When a substitutional sulfur atom neighboring a substitutional boron atom (S_Ge–B_Ge) in germanium-I (at the measured lattice, charge 0, spin 1/2, about Cs symmetry, nucleus: Ge with 4 Ge at 2.45 Å, 6.12 Å from the atom with the most spin, mean of 2 alike) is calculated with HSE06 (remark: the isotropic part lacks core polarization), the ⁷³Ge Fermi contact hyperfine interaction is -11.6 MHz and the ⁷³Ge dipolar hyperfine constant T (A∥ = a_iso + 2T) is -1.06 MHz.